Computed values

At the r²SCAN level, a Sr dopant on a Lu site in cubic Lu$_3$TlC (Pm$\bar{3}$m) (1 in 24) shows an electronic DOS in a window of about ±0.4 eV centered on the Fermi energy of 0.297 states/eV per atom.
At the SOGGA level, trigonal Mo$_2$V$_2$S$_7$Te (P3m1) shows an electronic DOS in a window of about ±0.4 eV centered on the Fermi energy of 0.369 states/eV per atom, a spin polarization P close to the Fermi level of -16.23 % and a largest on-site spin moment of 0.725 μ_B.